Compound & Space group & Theory & Result \\
\hline
HgHF3 & P21/c & r²SCAN & m_h* (3° from c) 2.3 m₀; m_h* along b 7.1 m₀; hole mass 3° off the bc-plane normal 30 m₀ \\
Ag3SbTe3 & R-3, #148 & r2SCAN+rVV10 & in-plane (ab) hole effective mass 0.39 m₀; m*_h,∥c 0.37 m₀ \\